First-principles data

r2SCAN+D3(BJ) run on Mg₂Cd₃SeSTe₃ (space group C222₁, no. 20) (remark: doubtful: it includes the strain energy of another functional's geometry) finished: formation energy referenced to the I4̄m2 phases of Mg₂Cd₃Se₂Te₃ and Mg₂Cd₃S₂Te₃ = 0.328 meV/atom